First-principles data

LuAgSSe (C2/m) by TM => mean electron mass 0.86 m_e
CaZn2O3 (P3m1), at a pressure of 12 GPa by DFT-LDA => mean electron mass 0.25 m_e
C6H9N3Se2 (P2_1) by HSE12s => mean electron mass 1.52 m_e
NaUO3 (Pm-3m) by LDA+U => mean electron mass 1.54 m_e
copper(I) cyanide (CuCN) (P6mm), +2.4% isotropic strain within the (11-20) plane by BLYP (remark: doubtful: it relaxed to a cell whose proportions differ from the given one's by over 8%) => mean electron mass 0.49 m_e
CdAt2 (P6_3mc) by rev-vdW-DF2 => mean electron mass 0.11 m_e
C3H9ClSi (P2_1/m) by HSE06+D3 => mean electron mass 0.55 m_e
Ba3ZnP2O (P4/mmm), at a pressure of 3 GPa by GGA-PBEsol (remark: doubtful: the gap is so narrow that the bands may be inverted) => mean electron mass 0.38 m_e
Cs2SiF6 (Fm-3m) by r²SCAN => mean electron mass 0.52 m_e
boron triiodide (BI3) (P6_3/m), at a pressure of 2 GPa by DFT-LDA => mean electron mass 0.83 m_e
SrCaSnPbTe4 (P2/m), ε_[010] = +1%, uniaxial by HSE => mean electron mass 0.21 m_e
InAlPAs (Pmm2) by AM05 => mean electron mass 0.11 m_e
Ca2AsI (P3m1), +3.38% shear strain between [0001] and [1-100] by r²SCAN (remark: doubtful) => mean electron mass 0.77 m_e
Y2Si2O7 (P21/m) by GGA-PBEsol => mean electron mass 0.47 m_e
C4H8N2S2 (C2/c), at a pressure of 6 GPa by PBEsol+D3(BJ) => mean electron mass 1.63 m_e
CsLi3S2 (P-4m2) by r²SCAN => mean electron mass 0.43 m_e
carbon dioxide-III by rVV10 => mean electron mass 0.71 m_e
platinum pernitride (PtN2) (Pa-3), +0.8% isotropic strain within the (001) plane by r2SCAN+D3(BJ)+SOC => mean electron mass 0.41 m_e
SnGe4SiN8 (Pm), +1.8% [100]/[010] shear strain by r²SCAN => mean electron mass 0.27 m_e
Cs3K2AuSb2 (R-3m) by GGA-PBEsol => mean electron mass 0.20 m_e
calcite-type aluminum orthoborate by TPSS => mean electron mass 0.96 m_e
SeO3 (Cmcm), at 1 GPa by DFT-LDA (remark: doubtful: it relaxed to a cell whose proportions differ from the given one's by over 8%) => mean electron mass 0.54 m_e
cubic perovskite potassium niobate by HSE => mean electron mass 0.40 m_e
MgAlInGeO6 (R3), at the lattice parameters of MgAlInSnO6 by MVS => mean electron mass 0.30 m_e
In4Al2P5As (P3m1) by HSE => mean electron mass 0.12 m_e
Ca2Ti2SnO8 (C2/m), ε_[001] = -3%, uniaxial by r2SCAN+D3(BJ)-ATM (remark: doubtful) => mean electron mass 2.42 m_e
ZnTiGeO5 (C2/c) by GGA-PBEsol (remark: doubtful) => mean electron mass 0.89 m_e
Tl2Al3P3S3 (Pmm2) by GGA-PBEsol => mean electron mass 0.19 m_e
InAl5P2As4 (P3m1), -1.5% isotropic strain within the (0001) plane by r2SCAN+D3(BJ) => mean electron mass 0.33 m_e
C2H18CdN2O12S2 (P-1) by r2SCAN+D3(BJ) => mean electron mass 0.83 m_e
HfAl2F8 (C2/m), -2% biaxial strain in the (010) plane by TM (remark: doubtful) => mean electron mass 3.75 m_e
Y3AsS3 (Cm), on the lattice of In3AsS3 by r²SCAN => mean electron mass 2.27 m_e